At the HSE06 on r2SCAN geometries level, an O atom (bonded to 2 Ga and 1 Zn at 1.81 to 2.25 Å) in InGaZnO4 in a low-density amorphous state at 5.24 g/cm³ (melt-quench model no. 2, without defects) (remark: such values missed their lab check; a learned potential made the glass) shows a ¹⁷O quadrupole coupling C_Q (eQV_zz/h) of 5.75 MHz.